[harmonic transition-state theory on RPBE//rev-vdW-DF2] the reaction CH4* → CH3* + H* on Rh(100): log10 of the site-normalized backward rate constant in s⁻¹ at unit coverages, 300 °C = 9.5, common logarithm of the reaction probability per molecule striking the surface from the gas at 300 °C = -8.2